| Compound | Symmetry | System | Method | Vacuum work function [eV] | measured |
|---|---|---|---|---|---|
| NbTa2Ge6 | - | film with its surfaces parallel to the (001) planes, t_film ≈ 14 Å, surface ∥ parent {0001}_hex | r²SCAN | 4.46 | - |
| Ti2WGe6 | C222 | (001) surface, 20.1 Å film | LDA | 4.20 | - |
| 1T-platinum diselenide | - | atomically thin sheet, 3-layer-thick film | LDA | 5.03 | - |
| IrBa2O4 | - | film with its surfaces parallel to the (001) planes, thickness: approx. 13 Å, indexing: ordered cell, substitution: Pb for outermost Ba | LDA | 4.25 | - |
| hcp aluminum | P63/mmc, #194 | (10-10) face, d_slab = 7.4 Å | PBEsol | 4.29 | Al (Fm-3m): work function 4.23 eV |
| ordered Hf0.5Zr0.5O2 | Cmmm, #65 | (100) face, d_slab = 3.4 Å | PBE | 5.89 | - |
| epsilon-dititanium nitride | - | (100) face, d_slab = 5.0 Å | LDA | 2.77 | - |
| FeSi-type BeAu | - | (001) face, d_slab = 9.3 Å | r²SCAN+D3(BJ)-ATM | 4.76 | - |
| ThBaTe4 | C2/m, #12 | (110) face, d_slab = 17.1 Å | PBEsol | 4.47 | - |
| Pb2Mo | P6422, #181 | (0001) face, d_slab = 10.1 Å | PBEsol | 3.73 | - |
| CuSn | - | film with its surfaces parallel to the (10-10) planes, ~11 Å thick, outermost Sn replaced by Al | r²SCAN+rVV10 | 4.35 | - |
| yttrium monochloride (YCl) | R-3m, #166 | atomically thin sheet, 2-layer-thick film | r²SCAN+rVV10 | 4.67 | - |